First-principles data

- NaLiTaNbO6 (R3): DFT-PBE (remark: doubtful: it includes the strain energy of another functional's geometry) energy of mixing from NaLiNb2O6 and NaLiTa2O6 in the R3 structure 1.537 meV/atom